First-principles data

Q: What does HSE06+D3(BJ) give for V_{Se}^{0} in BaSeS (Cmcm) (30-atom supercell, elemental reference states) (remark: doubtful: it includes the strain energy of another functional's geometry)?
A: The formation enthalpy is 0.57 eV.